According to transition-state theory on r²SCAN+rVV10, the reaction [C5H4N]* + MoCl5 → Cl* + [C5H4N]MoCl4* at a full inhibitor layer of pyridine (bound by pyridine → C5H4N* + ½ H2; 4.5 per nm²), less one molecule per cell, on bare TiN(100) (1.78 nm² cell, gas at 10 Pa) (remark: not checked against measurements; with estimated vibrations) has a log10 of the forward rate per site in s⁻¹, ignoring the reverse reaction (400 °C) of 4.0.

At the transition-state theory on r²SCAN+rVV10 level, the reaction MoOCl4 → MoOCl3* + Cl* at a full inhibitor layer of 3-hexyne (bound by hexyne → C6H9* + ½ H2; 3.3 per nm²) on bare Mo(110) surface (1.54 nm² slab cell, gas phase at 10 Pa) (remark: not checked against measurements; the adsorbed precursor is ionized, so this holds only at about one per cell; with estimated vibrations) shows a log10 of the forward rate per site in s⁻¹, ignoring the reverse reaction (400 °C) of 4.1.

At the transition-state theory on optB88-vdW//r²SCAN+rVV10 level, the reaction BuPO3H2 → PC4H10O3* + H* (BuPO3H2 = butylphosphonic acid) on amorphous HfO2 surface with an OH density of 6.7 nm⁻² (1.19 nm² slab cell, gas phase at 10 Pa) (remark: r2SCAN+rVV10 missed its lab check on sticking probabilities; no saddle was found; one patch of a glass that a learned potential made) shows a log10 of the forward rate per site in s⁻¹, ignoring the reverse reaction (250 °C) of 4.3.

At the transition-state theory on r²SCAN+rVV10 level, the reaction O-H* + IiPr → O* and (IiPr·H)* (IiPr = 1,3-diisopropylimidazol-2-ylidene) on SiOCH, modeled as methylated amorphous SiO2 with 2.8 Si-CH3 and 1.4 OH per nm² (1.45 nm² slab cell, gas phase at 10 Pa) (remark: this method missed its lab check on sticking probabilities; no saddle was found; one patch of a glass that a learned potential made; the slab may have a lower form) shows a log10 of the forward rate per site in s⁻¹, ignoring the reverse reaction (250 °C) of 4.3.

According to transition-state theory on optB88-vdW//r²SCAN+rVV10, the reaction [C5H4N]* + HfI4 → I* + [C5H4N]HfI3* at a full inhibitor layer of pyridine (bound by pyridine → C5H4N* + ½ H2; 4.7 per nm²), less one molecule per cell, on bare Cu(111) surface (1.48 nm² slab cell, gas phase at 10 Pa) (remark: not checked against measurements; a higher saddle may lie on the way; with estimated vibrations) has a log10 of the forward rate per site in s⁻¹, ignoring the reverse reaction (250 °C) of 3.9.

At the transition-state theory on HSE06-D3(BJ)//r²SCAN+rVV10 level, the reaction BuPO3H2 → PC4H11O3(H)* (in which the surface's O-H bond parts, with what it took from the surface in brackets; BuPO3H2 = butylphosphonic acid) on amorphous WO3 with 4.1 OH/nm² (model of the native oxide on W) (1.46 nm² slab cell, gas phase at 10 Pa) (remark: r2SCAN+rVV10 missed its lab check on sticking probabilities; no saddle was found; one patch of a glass that a learned potential made) shows a log10 of the forward rate per site in s⁻¹, ignoring the reverse reaction (250 °C) of 4.3.

At the transition-state theory on r²SCAN+rVV10 level, the reaction PCl3 → PCl2(HO)* + Cl* (in which its P-Cl bond parts, with what it took from the surface in brackets) on amorphous Al2O3 surface with an OH density of 7.2 nm⁻² (1.11 nm² slab cell, gas phase at 10 Pa) (remark: this method missed its lab check on sticking probabilities; includes a surface proton's move; no saddle was found; one patch of a glass that a learned potential made; the slab has a lower form) shows a log10 of the forward rate per site in s⁻¹, ignoring the reverse reaction (250 °C) of 4.3.

According to transition-state theory on rev-vdW-DF2//r²SCAN+rVV10, the reaction MoO2Cl2 → MoO2Cl* + Cl* at a full inhibitor layer of trimethoxy(propyl)silane (bound by Si(nPr)(OMe)3 → SiC5H13O2* + CH2O* + ½ H2; 2.0 per nm²) on bare W(110) (1.48 nm² cell, gas at 10 Pa) (remark: not checked against measurements; the adsorbed precursor is ionized, so this holds only at about one per cell; the inhibitors move aside, over an unknown barrier; with estimated vibrations) has a log10 of the forward rate per site in s⁻¹, ignoring the reverse reaction (400 °C) of 4.2.

At the transition-state theory on rev-vdW-DF2//r²SCAN+rVV10 level, the reaction C2H3O2* → C2H3O* + O* at a full inhibitor layer of acetic acid (bound by AcOH → C2H3O2* + H*; 3.2 per nm²) on bare C54-phase TiSi2(001) (simulation cell cross-section 1.57 nm²) (remark: r2SCAN+rVV10 missed its lab check on layers' densities and losses; no saddle was found; the slab has a lower form) shows a log10 of the forward rate per site in s⁻¹, ignoring the reverse reaction (250 °C) of 11.9.